DFT (r2SCAN) predicts that a CuInMg$_{4}$(101) slab (I422) has an E$_{surf}$ of 0.8 J/m2.
DFT (r2SCAN) gives a Ba$_{2}$Li$_{3}$N$_{4}$Nb(10-1) slab (C2/c) an E$_{surf}$ of 0.6 J/m2.
DFT (r2SCAN) predicts that a Ru$_{3}$Sn$_{7}$(321) slab (Im-3m) has an E$_{surf}$ of 1.1 J/m2.
DFT (r2SCAN) gives a perovskite GaLuO$_{3}$(100) slab (Pnma) an E$_{surf}$ of 1.5 J/m2.
DFT (r2SCAN) gives a Bi$_{2}$K$_{3}$Tl$_{3}$(011) slab (Cmcm) an E$_{surf}$ of 0.2 J/m2.
DFT (r2SCAN) gives a B$_{4}$Mn$_{2}$W(114) slab (Immm) an E$_{surf}$ of 2.2 J/m2.
DFT (r2SCAN) predicts that the (101) surface of AgCuZnSnSe4 (I-4) has an E$_{surf}$ of 0.3 J/m2.
DFT (r2SCAN) gives a BaCuGe(11-20) slab (P-6m2) an E$_{surf}$ of 0.8 J/m2.
r²SCAN+rVV10 gives a Se$_{4}$SnSrZn(210) slab (Fdd2) (remark: may be polar) an E$_{surf}$ of 0.6 J/m2.
r²SCAN+rVV10 predicts that an ordered Cd$_{0.75}$Zn$_{0.25}$Se(100) slab (P-43m) has an E$_{surf}$ of 0.6 J/m2.
r²SCAN+rVV10 predicts that a Te$_{4}$Ti(110) slab (P4/mcc) has an E$_{surf}$ of 0.3 J/m2.
DFT (r2SCAN) predicts that a CdCl$_{4}$Li$_{2}$(121) slab (Imma) has an E$_{surf}$ of 0.3 J/m2.
DFT (r2SCAN) gives the (001) surface of KTaS5 (P21/c) an E$_{surf}$ of 0.1 J/m2.
DFT (r2SCAN) predicts that a Co$_{2}$Fe$_{7}$(01-12) slab (P-3m1) has an E$_{surf}$ of 2.7 J/m2.
DFT (r2SCAN) gives a Cu$_{2}$La$_{3}$(10-11) slab (R-3) an E$_{surf}$ of 0.8 J/m2.
DFT (r2SCAN) predicts that the (012) surface of BaSrAuSi3 (Fmmm) has an E$_{surf}$ of 0.8 J/m2.